Computed values

We ran PBEsol with a finer k-mesh on r2SCAN+rVV10 geometries on tetragonal (P4mm) PbTiO3(001) sandwiched between short-circuited Ag(001) electrodes (17 cation planes thick, ending in TiO2, fcc Ag strained to fit the film, abrupt single-domain model) (remark: the same calculation in r2SCAN+rVV10 missed its lab check; the electrode is strained by up to 5.0%; carriers spilled into the film in r2SCAN+rVV10, so barriers and fields reflect a pinned band edge, not the interface; includes any change in the interface's bonding) and found that its change in electron barrier height on polarisation reversal (pointing away from the electrode minus towards it) is 1.14 eV. We ran PBEsol with a finer k-mesh on r2SCAN+rVV10 geometries on tetragonal (P4mm) PbZr0.5Ti0.5O3(001) sandwiched between short-circuited Pt(001) electrodes (17 cation planes thick, ending in (Zr,Ti)O2, ordered alloy, fcc Pt strained to fit the film, abrupt single-domain model) (remark: the same calculation in r2SCAN+rVV10 missed its lab check; includes any change in the interface's bonding) and found that its change in electron barrier height on polarisation reversal (pointing away from the electrode minus towards it) is 0.43 eV. When a short-circuited LaNiO3(001)/wurtzite AlN(0001)/LaNiO3(001) capacitor with NiO2-terminated electrodes (8 cation planes thick, cubic perovskite LaNiO3 strained to fit the film, single domain) is calculated with r2SCAN+rVV10 (remark: this method missed its lab check; an electrode reconstructed; an interface reacted; sensitive to spin; includes any change in the interface's bonding), the change in electron barrier height on polarisation reversal (pointing away from the electrode minus towards it) is -0.13 eV, the change in electron Schottky barrier height on polarization reversal, scaled to a thick film (P away from minus toward the electrode) is -0.13 eV and the λ_eff is -0.004 angstrom. We ran r2SCAN+rVV10 on tetragonal (P4mm) BaTiO3(001) sandwiched between short-circuited Pt(001) electrodes (abrupt interfaces, fcc Pt metal strained to match a single-domain, TiO2-terminated film of 17 cation planes, biaxial film strain -3%) (remark: this method missed its lab check; a band edge is near the Fermi level in r2SCAN+rVV10, so carriers may spill into the film; includes any change in the interface's bonding) and found that its change in electron barrier height on polarisation reversal (pointing away from the electrode minus towards it) is 0.62 eV, its change in electron Schottky barrier height on polarization reversal, scaled to a thick film (P away from minus toward the electrode) is 0.68 eV and its λ_eff is 0.058 angstrom. When tetragonal (P4mm) PbZr0.5Ti0.5O3(001) sandwiched between short-circuited Ag(001) electrodes (17 cation planes thick, ending in PbO, ordered alloy, fcc Ag strained to fit the film, single domain) is calculated with RPBE on r2SCAN+rVV10 geometries (remark: the same calculation in r2SCAN+rVV10 missed its lab check; an interface reacted; includes any change in the interface's bonding), the change in electron barrier height on polarisation reversal (pointing away from the electrode minus towards it) is 0.36 eV. When a wurtzite Al0.67Sc0.33N(0001) capacitor with short-circuited Pt(111) electrodes (8 cation planes thick, ordered alloy with zigzag chains of the rarer cation, fcc Pt strained to fit the film, abrupt single-domain model, with 2/3 N added for each outermost cation at its top interface, at the bottom electrode) is calculated with LDA on r2SCAN+rVV10 geometries (remark: the same calculation in r2SCAN+rVV10 missed its lab check; an electrode reconstructed; includes any change in the interface's bonding), the change in electron barrier height on polarisation reversal (pointing away from the electrode minus towards it) is -0.29 eV. When a wurtzite Al0.75Y0.25N(0001) capacitor with short-circuited Cu(111) electrodes (8 cation layers thick, ordered alloy with minority cations in zigzag chains, fcc Cu strained to match the film, abrupt interfaces, single domain) is calculated with LDA on r2SCAN+rVV10 geometries (remark: the same calculation in r2SCAN+rVV10 missed its lab check; includes any change in the interface's bonding), the change in electron barrier height on polarisation reversal (pointing away from the electrode minus towards it) is -0.05 eV. When a shorted FeCAP made of (001)-oriented Pca21 Hf0.5Zr0.5O2 and Al(110) electrodes (idealized single-domain stack with sharp interfaces, ordered alloy film of 8 cation planes, its in-plane lattice imposed on cubic close-packed Al, polarization taken as the change from cubic fluorite) is calculated with RPBE on r2SCAN+rVV10 geometries (remark: the same calculation in r2SCAN+rVV10 missed its lab check; the electrode is strained by up to 6.9%; an electrode reconstructed; includes any change in the interface's bonding), the change in electron barrier height on polarisation reversal (pointing away from the electrode minus towards it) is -0.31 eV. We ran TASK on r2SCAN+rVV10 geometries on a shorted capacitor of polar (Pca21) ZrO2 (001) between Mo(110) electrodes (6 cation planes thick, bcc Mo strained to fit the film, abrupt single-domain model, polarization counted from cubic fluorite) (remark: the same calculation in r2SCAN+rVV10 missed its lab check; the film is so thin that its interfaces distort its middle; includes any change in the interface's bonding) and found that its change in electron barrier height on polarisation reversal (pointing away from the electrode minus towards it) is 0.10 eV. When a shorted FeCAP made of (001)-oriented Pca21 Hf0.5Zr0.5O2 and (111)-oriented, carbon-terminated TiC electrodes (8 cation planes thick, ordered alloy, rock-salt TiC strained to fit the film, single domain, polarization counted from cubic fluorite) is calculated with TASK on r2SCAN+rVV10 geometries (remark: the same calculation in r2SCAN+rVV10 missed its lab check; an electrode reconstructed; an interface reacted; includes any change in the interface's bonding), the change in electron barrier height on polarisation reversal (pointing away from the electrode minus towards it) is -0.23 eV. When a shorted FeCAP made of (001)-oriented Pca21 Hf0.5Zr0.5O2 and Ag(111) electrodes (idealized single-domain stack with sharp interfaces, ordered alloy film of 8 cation planes, its in-plane lattice imposed on cubic close-packed Ag, polarization taken as the change from cubic fluorite) is calculated with PBEsol on r2SCAN+rVV10 geometries (remark: the same calculation in r2SCAN+rVV10 missed its lab check; includes any change in the interface's bonding), the change in electron barrier height on polarisation reversal (pointing away from the electrode minus towards it) is -0.15 eV. We ran PBEsol on r2SCAN+rVV10 geometries on a shorted FeCAP made of (001)-oriented Pca21 Hf0.5Zr0.5O2 and W(110) electrodes (8 cation planes thick, ordered alloy, bcc W strained to fit the film, abrupt single-domain model, polarization counted from cubic fluorite, with 1/2 O removed and 1/2 N added for each outermost cation at its top interface, at the bottom electrode) (remark: the same calculation in r2SCAN+rVV10 missed its lab check; includes any change in the interface's bonding) and found that its change in electron barrier height on polarisation reversal (pointing away from the electrode minus towards it) is -0.35 eV. When a shorted capacitor of wurtzite ZnO (0001) between N-ended NbN(111) electrodes (8 cation planes thick, rock-salt NbN strained to fit the film, abrupt single-domain model) is calculated with RPBE on r2SCAN+rVV10 geometries (remark: the same calculation in r2SCAN+rVV10 missed its lab check; an electrode reconstructed; sensitive to the k-mesh; carriers spilled into the film in r2SCAN+rVV10, so barriers and fields reflect a pinned band edge, not the interface; includes any change in the interface's bonding), the change in electron barrier height on polarisation reversal (pointing away from the electrode minus towards it) is -0.52 eV. We ran PBEsol with a finer k-mesh on r2SCAN+rVV10 geometries on the short-circuited MoN/wz-AlN/MoN heterostructure (Mo-terminated electrodes, all layers (0001)-oriented) (film thickness 8 cation planes, NiAs-structured MoN strained in-plane to match the film, atomically sharp interfaces, single-domain state) (remark: the same calculation in r2SCAN+rVV10 missed its lab check; includes any change in the interface's bonding) and found that its change in electron barrier height on polarisation reversal (pointing away from the electrode minus towards it) is -0.62 eV. When a shorted capacitor of wurtzite AlN (0001) between Pt(111) electrodes (12 cation planes thick, fcc Pt strained to fit the film, abrupt single-domain model) is calculated with RPBE on r2SCAN+rVV10 geometries (remark: the same calculation in r2SCAN+rVV10 missed its lab check; an electrode reconstructed; includes any change in the interface's bonding), the change in electron barrier height on polarisation reversal (pointing away from the electrode minus towards it) is 0.06 eV. When a shorted capacitor of polar (Pca21) Hf0.5Zr0.5O2 (001) between Ti-ended TiN(111) electrodes (8 cation planes thick, ordered alloy, rock-salt TiN strained to fit the film, abrupt single-domain model, polarization counted from cubic fluorite, with 1/6 O removed for each outermost cation at its top interface, at the top electrode) is calculated with r2SCAN+rVV10 (remark: this method missed its lab check; a band edge is near the Fermi level in r2SCAN+rVV10, so carriers may spill into the film; includes any change in the interface's bonding), the change in electron barrier height on polarisation reversal (pointing away from the electrode minus towards it) is 0.53 eV, the change in electron Schottky barrier height on polarization reversal, scaled to a thick film (P away from minus toward the electrode) is 0.60 eV and the λ_eff is 0.049 angstrom.